Simulation summary

PbSrSn₂O₆ [P6̄m2] was studied in r2SCAN (remark: doubtful), where its conduction-band effective mass equals 0.62 m₀.

Within PBEsol, GaAl₃As₃P [R3m] is found to have a conduction-band effective mass of 0.33 m₀.

Within PBEsol, Sn₃SiO₈ [C2/m] (+0.5% biaxial strain in the (001) plane) is found to have a conduction-band effective mass of 0.22 m₀.

Within r2SCAN+D3(BJ), Cd₄Zn₄S₇Se [P3m1] is found to have a conduction-band effective mass of 0.18 m₀.